DFT results

formula & symmetry & case & method & computed smallest direct gap [eV] \\
\hline
ordered Sn0.2Si0.8C & P3m1 & biaxially strained by +1.5% in the (11-20) plane & GFN1-xTB (tight binding) & 2.568 \\
ScInGa2O6 & P-3m1 & - & rSCAN & 2.885 \\